Simulation summary

Task: estimate the DFT-PBEsol result for the band of the O-C stretch of C bonded to Mo and O (the lower in wavenumber of 2 such; one mode per cell) at the reacting site after the step Mo(CO)6 → Mo(CO)5* + CO on hydroxylated (1̄11)-oriented monoclinic HfO₂ surface with 2.3 × 10¹⁴ terminal and 2.3 × 10¹⁴ bridging OH per cm² (1.3 nm² surface cell) (remark: the product may have lower forms).
Answer: mean length of the stretching bonds 1.172 Å

Q: What does rev-vdW-DF2 with spin-orbit coupling give for 4L-WSe₂ (AbA CaC AbA BcB) (bottom-up stacking notation, uppercase anions) (remark: not checked against measurements)?
A: The share of the conduction band minimum on layer 1 from the bottom is 17 %, the share of the conduction band minimum on layer 2 from the bottom is 46 %, the share of the conduction band minimum on layer 3 from the bottom is 29 % and the share of the conduction band minimum on layer 4 from the bottom is 8 %.

Q: What does PW6B95-D3(BJ)//ωB97X-D3(BJ) give for the gas-phase reaction HfI4 + Si(NH2)4 → Hf(NHSi(NH2)3)I3 + HI (second reactant: a molecular model of an amino group; surface modeled: silicon nitride) (remark: not checked against measurements; another of the model's groups binds in the highest saddle, which may lie too low)?
A: The activation enthalpy at 298 K (from separated reactants, singlet path) is -20.0 kJ/mol.

Task: estimate the optB88-vdW//PBE0-D3(BJ) result for the gas-phase reaction Al(CH3CH(CH2)CH3)2(acac) → Al(CH3CH(CH2)CH3)(acac)(CH3) + CH3CHCH2 (acac: acetylacetonate) (remark: the same calculation in ωB97M-V missed its lab check on main-group barriers).
Answer: activation enthalpy at 298 K (one step) 215.9 kJ/mol

Task: estimate the rev-vdW-DF2//r2SCAN+rVV10 result for the reaction H(g) + CH3* → CH2* + H2(g) (abstraction by a radical) at a surface Si atom on otherwise H-terminated 4H-SiC(112̄0) (H on an adjacent C, 1.07 nm² surface cell) (remark: not checked against measurements).
Answer: adsorption energy before reaction (negative if bound) -0.03 eV and reaction energy (from the separated reactants to the separated products) -0.29 eV

Task: estimate the RPBE//r2SCAN+rVV10 result for the reaction O-AlMe2* + N2H4 → O-AlMe(NHNH2)* + CH4 (co-reactant's ligand exchange; following O-H* + AlMe3 → O-AlMe2* + CH4; the grafted Al is bonded to one O and one OH of the surface) on hydroxylated (101) surface of α-cristobalite SiO₂, 4.9 OH nm⁻², all single silanols (1.63 nm² supercell) (remark: r2SCAN+rVV10 missed its lab check on barriers).
Answer: activation barrier (from the adsorbed state) 1.08 eV, transition-state energy (relative to the separated reactants) 0.30 eV and reverse barrier (from the adsorbed products) 0.57 eV

Q: What does DFT-r2SCAN give for an O atom (bonded to 2 Ga and 1 Zn; 3.16 Å from the defect) at interstitial H (charge -1; as H on metal; nearest metals Zn at 1.7 Å, In at 1.9 Å, Zn at 3.0 Å, Ga at 3.3 Å and Ga at 3.5 Å) in reduced-density amorphous InGaZnO₄ (ρ = 5.53 g cm⁻³) (remark: not checked against measurements; a learned potential made the glass; usually not the lowest form at this charge; without the cell's charged background, about 0.2 eV higher per unit of positive charge; with the core hole its sign may differ)?
A: The initial-state O 1s binding-energy shift (relative to its element's mean in the defect-free film) is -0.43 eV and the initial-state O 1s binding-energy shift (relative to the same atom without the defect) is -0.15 eV.

Task: estimate the r2SCAN-D4/SMD//B3LYP-D4 result for the aqueous cleavage of the Ge-N bond of Ge(OH)3-NHGeH3 (a cluster model of germanium oxynitride) by HF2⁻ (extra explicit waters: 3, etchant: 1 M, mechanism: associative) (remark: this method missed its lab check; the change with temperature is unreliable).
Answer: log10 of the Eyring rate per bond in s⁻¹ (80 °C, 1 mol/L of etchant) 7.9

Q: What does r2SCAN+rVV10 give for one CO2 molecule in hydrogenated amorphous silicon (a-Si:H) containing 10% hydrogen (H₁₂Si₁₀₈ supercell) (at the barrier top, within the 16-membered silicon ring at a single cell's bottleneck, centred 1.52 Å from the nearest atom of the undeformed glass, tightest contact 1.97 Å from C to H) (remark: a learned potential made the glass; for the intact gas, which may also react with the glass)?
A: The harmonic wavenumber of the guest with the glass held still (7th highest mode) is 170 cm-1 and the harmonic wavenumber of the guest with the glass held still (8th highest mode) is 130 cm-1.

Task: estimate the ωB97M-V//ωB97X-D3(BJ) result for gaseous Ta(NMe2)3 (name: tris(dimethylamido)tantalum).
Answer: ground-state spin multiplicity 1

Q: What does transition-state theory on HSE06-D3(BJ)//r2SCAN+rVV10 give for aniline adsorbed on (0001) facet of wurtzite-type ZnO bearing 5.6 bridging hydroxyl (OH) groups per square nanometer (1.08 nm² supercell, gas pressure 10 Pa) (remark: not checked against measurements; includes a rearrangement of the surface; the polar slab has an unscreened field)?
A: The log10 of the equilibrium fractional coverage by the intact molecule, ignoring reactions (250 °C) is 0.0.

Q: What does r2SCAN-D4//ωB97X-D3(BJ) give for the gas-phase dissociative ionization e⁻ + Ru(CO) → Ru + CO⁺ + 2 e⁻ (remark: not checked against measurements; an atom's spin-orbit lowering may be too small)?
A: The thermochemical threshold energy at 0 K is 16.26 eV.

Q: What does RPBE + harmonic transition-state theory on rescaled r2SCAN geometries and vibrations give for H diffusing interstitially in cubic VC (vanadium carbide) (Fm3̄m, cubic) (excl. tunneling effects) (remark: not checked against measurements; run without spin, though r2SCAN would give the crystal moments; most of the impurity would be trapped at vacancies, so a measured diffusivity would be lower)?
A: The log10 of the diffusivity in m²/s (100 °C) is -10.0, the log10 of the diffusivity in m²/s (400 °C) is -8.4, the log10 of the diffusivity in m²/s (800 °C) is -7.6, the activation energy of diffusion (Arrhenius slope at 400 °C) is 0.27 eV and the log10 of the diffusion prefactor D0 in m²/s (400 °C) is -6.4.

Q: What does PW6B95-D3(BJ)//ωB97X-D3(BJ) give for the metathesis reaction HfCl₄ + Al(C₂H₅)₃ → Hf(C₂H₅)Cl₃ + Al(C₂H₅)₂Cl in the gas phase (remark: not checked against measurements)?
A: The reaction enthalpy at 298 K is 7.3 kJ/mol.

Task: estimate the DD-RSH-CAM result for a Rh dopant on a Si site (Rh(Si)) in alpha-silicon nitride (6c Wyckoff site, 4 N neighbors, mean distance 1.74 Å) (remark: less sure for a partly filled d or f shell; an unsure finite-size correction; the carriers may be the host's own; a charge may not be stable).
Answer: transition level above valence band (-4/-5) 6.64 eV and transition level below conduction band (-4/-5) 0.61 eV

Task: estimate the r2SCAN-D4//ωB97X-D3(BJ) result for the gas-phase dissociative electron attachment e⁻ + Sn(OtBu)2 → Sn(OtBu) + OtBu⁻ (remark: not checked against measurements).
Answer: thermochemical threshold energy at 0 K 1.72 eV